Task: estimate the r2SCAN+SOC result for Pt$_{5}$Au in P4/mmm, no. 123.
Answer: density of states within about 0.2 eV of the Fermi level 1.234 states/eV per atom

Q: What does DFT (PBEsol) give for ordered In$_{0.8}$Al$_{0.2}$P$_{0.6}$Sb$_{0.4}$ in Imm2, no. 44 (at the lattice parameters of In$_{4}$AlAs$_{3}$Sb$_{2}$)?
A: The bulk modulus is 43 GPa.

Task: estimate the SG4 result for Pb$_{4}$Sn$_{3}$S$_{6}$Se in Cm, no. 8.
Answer: volume 24.9 Å³/atom

Q: What does PBEsol+DMFT give for MgNb$_{2}$B$_{6}$ in P6/mmm, no. 191?
A: The largest lasting moment of a d shell in the paramagnet is 0.037 μB, the largest instantaneous moment of a d shell is 1.676 μB and the mass enhancement of the quasiparticles is 1.054.

Task: estimate the DFT (PBEsol) result for CsH in Pm-3m, no. 221.
Answer: mean electron effective mass 0.37 m_e

Q: What does HSE06+D3 give for C$_{6}$F$_{4}$I$_{2}$ in P2$_{1}$/c, no. 14?
A: The calculated smallest direct gap is 4.028 eV.

Task: estimate the rMS-RPBEl result for Na$_{2}$CdMnCl$_{6}$ in R3, no. 146 (remark: doubtful).
Answer: hole mass (harmonic mean over directions) 1.556 m_e

Q: What does r2SCAN meta-GGA give for Ca$_{2}$RuAu$_{3}$O$_{6}$ in C2/m, no. 12?
A: The net magnetic moment is 0.25 μB/atom.

Q: What does DFT (PBEsol) give for Ti$_{3}$Cu$_{4}$ in I4/mmm, no. 139 (+2.4% (001) biaxial strain, out-of-plane dimension fixed)?
A: The net magnetic moment is 0.05 μB/atom.

Task: estimate the DFT (PBEsol) result for HfO in I4$_{1}$md, no. 109.
Answer: volume 11.8 Å³/atom

Q: What does EAM (force field) give for Ti$_{3}$Fe$_{2}$Pd in P4/mmm, no. 123 (under biaxial strain of +1% in the (001) plane)?
A: The energy relative to the unstrained cell is 0.348 meV/atom and the mean in-plane stress, positive in tension is 0.412 GPa.

Task: estimate the SevenNet-0 (machine-learned potential) result for BaTiRuO$_{6}$ in P-31c, no. 163.
Answer: formation energy -2.14 eV/atom

Q: What does DFT-LDA give for BaYSe$_{2}$F in P4/mmm, no. 123?
A: The elastic constant C13 is 18.32 GPa, the elastic constant C33 is 176.6 GPa, the elastic constant C44 is 20.15 GPa, the Poisson's ratio (Hill average) is 0.273, the longitudinal speed of sound in a polycrystal is 4.644 km/s and the transverse speed of sound in a polycrystal is 2.597 km/s.

Q: What does HSE12s give for NiRe2O8 in P-3 (spins up-up-down)?
A: The largest spin moment on one atom is 1.793 μB and the energy relative to the parallel start is 0.024 meV per Ni atom.

Task: estimate the r2SCAN meta-GGA result for ZnBiNO in P4/nmm (at 12 GPa).
Answer: median energy of the optical transitions 4.881 eV

Task: estimate the r2SCAN meta-GGA result for Cs$_{2}$KVBr$_{6}$ in Fm-3m, no. 225 (at the lattice parameters of Cs$_{2}$KVCl$_{6}$).
Answer: mean distance to the nearest neighbour 2.780 Å and mean distance from the Br site to its first shell of neighbours 2.477 Å

Q: What does HSE06 hybrid DFT give for PbMg$_{2}$Se$_{2}$Te in Immm, no. 71?
A: The calculated smallest direct gap is 1.875 eV and the hole mass (harmonic mean over directions) is 0.148 m_e.

Task: estimate the HSE06 hybrid DFT result for LaIn$_{2}$BiTe$_{4}$ in P2/m, no. 10 (remark: doubtful: so small a gap may close between the k-points).
Answer: calculated band gap 0.03 eV

Task: estimate the SCAN result for Al$_{3}$O in P6$_{3}$22, no. 182.
Answer: density of states within about 0.2 eV of the Fermi level 0.279 states/eV per atom

Q: What does DFT (PBEsol) give for AlMn in P4/mmm, no. 123 (under biaxial strain of -1.2% in the (001) plane) (remark: not the ground state)?
A: The net magnetic moment is 0.00 μB/atom.

Q: What does rev-vdW-DF2 give for CuC$_{2}$N$_{3}$ in Cmcm, no. 63?
A: The onset of strong absorption (10 per μm) is 2.616 eV, the reflectance at 589 nm is 19.25 %, the refractive index at 589 nm is 2.563, the extinction coefficient at 589 nm is 0.000, the refractive index at 193 nm is 1.504 and the extinction coefficient at 193 nm is 1.271.

Q: What does DFT (PBEsol) give for Ge$_{4}$RuP$_{4}$ in P1, no. 1?
A: The calculated band gap is 0.99 eV.

Q: What does MACE-MPA-0 (machine-learned potential) give for cubic Nb$_{3}$Sn (under biaxial strain of +2% in the (001) plane)?
A: The energy relative to the unstrained cell is 11.99 meV/atom and the mean in-plane stress, positive in tension is 5.065 GPa.

Q: What does SevenNet-0 (machine-learned potential) give for Ti$_{4}$HfSiN$_{2}$ in P-6m2, no. 187?
A: The shear modulus (Hill average) is 44.76 GPa, the Young's modulus (Hill average) is 121.3 GPa, the elastic constant C11 is 216.0 GPa, the elastic constant C12 is 113.1 GPa, the elastic constant C13 is 105.8 GPa and the elastic constant C33 is 180.0 GPa.

Q: What does HSEsol give for CaZn$_{2}$O$_{3}$ in Immm, no. 71 (at the lattice parameters of SrZn$_{2}$O$_{3}$)?
A: The transverse speed of sound in a polycrystal is 2.905 km/s and the elastic Debye temperature is 423.9 K.

Q: What does HSE06+D3 give for C$_{6}$H$_{8}$O$_{4}$ in P1, no. 1 (under biaxial strain of +1.2% in the (010) plane) (remark: doubtful)?
A: The mean electron effective mass is 2.61 m_e.

Task: estimate the PET-MAD-S 1.6+D3(BJ) (machine-learned potential) result for HgAl2Po4 in I-4.
Answer: bulk modulus 29 GPa

Q: What does SevenNet-0 (machine-learned potential) give for RuNi$_{3}$Ti$_{3}$Al in R3m, no. 160?
A: The formation energy is -0.50 eV/atom.

Q: What does DFT (PBEsol) give for ordered CaZr$_{0.5}$Ti$_{0.5}$O$_{3}$ in P4/mmm, no. 123?
A: The lowest optical phonon at the zone centre (negative if imaginary) is -216.0 cm⁻¹, the mean electronic relative permittivity is 5.356, the onset of strong absorption (10 per μm) is 3.324 eV, the reflectance at 589 nm is 18.61 %, the refractive index at 589 nm is 2.517 and the extinction coefficient at 589 nm is 0.001.

Q: What does SevenNet-l3i5 (machine-learned potential) give for Ba$_{3}$La$_{3}$InO$_{9}$ in R3, no. 146?
A: The lowest optical phonon at the zone centre (negative if imaginary) is 51.49 cm⁻¹.

Task: estimate the HSE06 hybrid DFT result for Cu6TaVTe8 in P-4m2 (+1% biaxial strain in the (110) plane).
Answer: volume 27.3 Å³/atom

Task: estimate the HSE06 hybrid DFT result for Ta$_{3}$Mo$_{5}$ in Imm2, no. 44 (pressure: 2 GPa).
Answer: density of states within about 0.2 eV of the Fermi level 0.401 states/eV per atom